Simulation summary

- stannite Cu2ZnSiTe4 [I-42m], In substituting for Si, 1 in 4: hybrid DFT (HSE06) calculated widest gap in the density of states around E_F 0.790 eV, calculated E_gap (HOMO-LUMO) 0.000 eV; vs experimental value: undoped Cu2ZnSiTe4 (stannite, I-42m): band gap 1.47 eV (300 K, direct)
- SnHfS₂Se₂ [P3m1, no. 156], antimony atom occupying a tin lattice site (Sb_{Sn}) (next to 6 Se), 1 out of 8: rVV10 (remark: doubtful: the moment doesn't fit the electron count, so bands are partly filled on this k-mesh) calculated E_gap (HOMO-LUMO) 0.000 eV
- (110) AlLiRb₂H₆ surface [Fm3̄m, no. 225], 8.4-Å-thick slab: hybrid DFT (HSE06) calculated lowest direct bandgap 2.963 eV
- NiCo₄ [C2/m, no. 12]: MACE-MPA-0 (machine-learned potential) lowest optical phonon frequency at Γ (imaginary shown as negative) 147.1 cm-1
- VMoS₄, iodine atom occupying a sulfur lattice site (I_{S}) (next to 2 Mo and 1 V) in a sheet, 1 out of 24: DFT (r2SCAN) cell parameter a 3.199 Å, unit-cell edge length b 5.560 Å, distance between the outermost atomic planes 3.610 Å, average distance from the dopant site to its 3 nearest neighbors 2.781 Å, areal strain based on area per atom 0.817 %
- chalcopyrite AlAgSe₂, germanium atom occupying a selenium lattice site (Ge_{Se}), 1 out of 16: DFT (r2SCAN) (remark: doubtful) calculated widest gap in the density of states around E_F 0.829 eV; vs experimental value: undoped AlAgSe2 (chalcopyrite, I-42d): band gap 2.55 eV
- (110) In₄AgMg₅ surface [P4/mmm, no. 123], 9.2-Å-thick slab: r2SCAN+SOC surface energy per unit area 0.68 J/m²
- (010) AuScBaSe₃ surface [P2₁/m, no. 11], 6.1-Å-thick slab: hybrid DFT (HSE06) surface energy per unit area 0.56 J/m²
- (100) WVTi surface [P4/nmm, no. 129], 6.2-Å-thick slab: DFT (r2SCAN) E_vac − E_F 3.74 eV
- zinc-blende SiGe [F-43m], Au substituting for Si, 6.25% Au: DFT (r2SCAN) cell parameter a 5.559 Å, average distance from the dopant site to its 4 nearest neighbors 2.485 Å, atomic volume change ΔΩ/Ω_0 0.856 %
- cubic Cs2NaAlF6 [Fm-3m], (110) surface, 6.1 Å film: BEEF-vdW conduction band minimum below the vacuum level 2.38 eV
- Sn₄AgNi₂ [R3̄m, no. 166]: AM05 density of states within about 0.4 eV of the Fermi energy 0.368 states/eV per atom
- PtSc₃C [Imma, no. 74], neutral scandium on the platinum site (Sc_{Pt}), relative to the pure elements, supercell of 30 atoms: BEEF-vdW (remark: doubtful: it includes the strain energy of another functional's geometry) formation energy 3.62 eV
- InGd₃O₆ [Cmc2₁, no. 36], neutral interstitial gadolinium (Gdᵢ), supercell size: 40 atoms: DD-PBE0 calculated widest gap in the density of states around E_F 1.657 eV, calculated E_gap (HOMO-LUMO) 0.758 eV, net spin magnetic moment per cell 90 μB, largest single-site spin moment (m_max) 6.915 μB
- (010) ZrNa₂Se₃ surface [C2/m, no. 12], 12.0-Å-thick slab: hybrid DFT (HSE06) conduction band minimum below the vacuum level 4.44 eV
- (311) L12 AlNi₃ surface, 4.2-Å-thick slab: DFT (r2SCAN) (remark: doubtful: it includes the strain energy of another functional's geometry) surface energy per unit area 2.57 J/m²
- (101̄0) Al₃RhIr₂Hf₃ surface [P6̄2m, no. 189], 6.2-Å-thick slab: MS-PBEl (remark: doubtful: it includes the strain energy of another functional's geometry) surface energy per unit area 2.33 J/m²
- (001) cubic Zr₂C surface [Fd3̄m, no. 227], 9.3-Å-thick slab: DFT (r2SCAN) calculated band gap 0.00 eV
- Ru2CoAl3 [P4/mmm], neutral Ru vacancy, 24-atom cell, from the pure elements: MACE-MPA-0 (machine-learned potential) formation energy 1.26 eV
- Ag₂PtRhBa₈ [P2/m, no. 10], neutral vacant silver site (Vac_{Ag}), supercell size: 24 atoms: DFT (PBEsol) density of states within about 0.4 eV of the Fermi energy 0.697 states/eV per atom
- HfO2 [P42/nmc], (101) surface, 5.8 Å film: DFT (PBEsol) conduction band minimum below the vacuum level 2.44 eV; vs experimental value: HfO2 (phase not stated): electron affinity 2.5 eV
- Ba₂HgSbBi [Cmc2₁, no. 36], germanium atom occupying an antimony lattice site (Ge_{Sb}), 1 out of 6: PET-OMat-S (machine-learned potential) energy of substitution 1.21 eV
- chalcopyrite ZnSiP₂ [I4̄2d, no. 122], magnesium atom occupying a silicon lattice site (Mg_{Si}), 1 out of 10: MS-PBEl calculated widest gap in the density of states around E_F 1.672 eV, calculated E_gap (HOMO-LUMO) 0.000 eV; vs experimental value: undoped ZnSiP2 (I-42d): band gap 2.14 eV (124 K, pseudodirect or indirect, weak, E perpendicular to c, possibly defect-related, absorption)
- (110) TlFrCl₃ surface [Fm3̄m, no. 225], 7.8-Å-thick slab: DFT (PBEsol) conduction band minimum below the vacuum level 4.48 eV